Calculated properties

lead zirconium sulfide PbZrS3 (space group Pnma) by HSE06+D3 => magnetic moment per atom 0.00 μB per atom
ZnGaON (space group Pca21) by r²SCAN+rVV10 => magnetic moment per atom 0.00 μB per atom
K2PdS2 (space group Immm) by r²SCAN+rVV10 => magnetic moment per atom 0.00 μB per atom
Mn-Pd-Sn compound Mn3Pd5Sn2 (space group R-3m) by r²SCAN+rVV10 => magnetic moment per atom 0.86 μB per atom
barium titanium oxide Ba2Ti11O24 (space group P-1) by HSE06 => magnetic moment per atom 0.00 μB per atom
La2W3O12 (space group C2/c) by r2SCAN => magnetic moment per atom 0.00 μB per atom
Re3Se4Cl (space group P-1) by r²SCAN+rVV10 => magnetic moment per atom 0.00 μB per atom
silver beryllium tin sulfide Ag2BeSnS4 (space group I-4) by r2SCAN => magnetic moment per atom 0.00 μB per atom
yttrium nickel gallium germanide Y2Ni4GaGe3 (space group P-4m2) by r²SCAN+rVV10 => magnetic moment per atom 0.00 μB per atom
calcium lead selenide CaPb15Se16 (space group Im-3m) by r²SCAN+rVV10 => magnetic moment per atom 0.00 μB per atom
Ba-Ni-Sn compound Ba2NiSn6 (space group P-3m1) by r2SCAN => magnetic moment per atom 0.00 μB per atom
Sn16Zn15NbAs24N8 (space group P1) by r2SCAN => magnetic moment per atom 0.00 μB per atom